DFT results

We ran PBEsol on Co1 Ge1 Ni1 Si3 (R3m) and found that its elastic stiffness constant C33 is 259.4 GPa, its elastic stiffness constant C44 is 59.16 GPa, its Hill-averaged Poisson ratio is 0.318, its polycrystalline longitudinal elastic wave velocity v_l is 6.562 km s⁻¹, its polycrystalline transverse sound velocity is 3.388 km s⁻¹ and its elastic Debye temperature θ_D is 477.9 K.